First-principles data

[GGA-PBEsol] Ge₃Si in P-4m2, -1.5% axial strain in the [001] direction: strain energy Es = 1.524 meV/atom, stress along the uniaxial loading direction (positive for tension) = -1.458 GPa